Computed values

- clean monoclinic HfO2(-111) surface, O atom (in C3H9OSi; bonded to Si, and to Hf of the surface) of reacted SiMe3(OH) (split into C3H9OSi (on Hf) and H (on O)), 0.76 nm⁻² coverage: r2SCAN ΔSCF on r2SCAN+rVV10 geometries (remark: its lab check passed, but had no case like this; other products may be lower) EB(O 1s) (adsorbate-free surface E_vac = 0, calibrated to one experimental line) 535.23 eV, O 1s core-level shift with respect to the substrate line -0.25 eV, O 1s XPS shift due to initial-state effects, measured from the substrate's own peak -0.87 eV, final-state relaxation term in BE(O 1s) − BE(substrate O 1s) 0.62 eV